compound, symmetry, case, theory, remark, result
Hf2TiPd4Bi4, Pm, -, PET-OMAD-S (machine-learned potential), -, bulk modulus B 78 GPa
Ca6SiGe5, "C2, #5", -, GAM, -, atomic volume 25.6 Å³/atom
LaTlS2, "R-3m, #166", -, r²SCAN, -, wavenumber of the lowest-lying optical phonon at the Brillouin zone centre (negative if imaginary) 38.00 cm^-1
PrTiGe, "P4/nmm, #129", biaxially strained by +2.4% in the (100) plane, GGA-PBEsol, doubtful, D(E) averaged from about 0.2 eV below to about 0.2 eV above EF 3.465 states/eV per atom; spin polarization around the Fermi energy 70.98 %
α-TeO2, P41212, +1% biaxial strain in the (001) plane, SCAN+rVV10, -, me* 0.92 m_e
PdNi6Au2In3, "P3m1, #156", -, r²SCAN, doubtful: it includes the strain energy of another functional's geometry, heat of formation 0.03 eV atom⁻¹
Ca4ZnCu5In2, "Amm2, #38", -, GGA-PBEsol, -, D(E) averaged from about 0.4 eV below to about 0.4 eV above EF 0.457 states/eV per atom
AuVS2, "R-3m, #166", at 20 GPa, GGA-PBEsol, -, D(E) averaged from about 0.2 eV below to about 0.2 eV above EF 0.352 states/eV per atom; Fermi velocity averaged over the Fermi surface 4.144 10⁵ m/s
C12H9NOS2, "P2_1/c, #14", at 1 GPa, LDA, -, theoretical Eg (direct) 2.658 eV
W2TiVO8, Cmmm, -, PET-OMat-S (machine-learned potential), not the ground state; doubtful: it relaxed to a cell whose proportions differ from the given one's by over 8%, wavenumber of the lowest-lying optical phonon at the Brillouin zone centre (negative if imaginary) 126.8 cm^-1
BaSrSe2O8, P-3m1, -, r²SCAN, -, bulk modulus B 49 GPa
RuPdNi2B2, Fmm2, -, PBEsol+DMFT, -, maximum dynamically screened moment of a d shell in the paramagnetic state 0.162 μB; largest instantaneous d-shell magnetic moment 1.528 μB; mass enhancement factor 1.336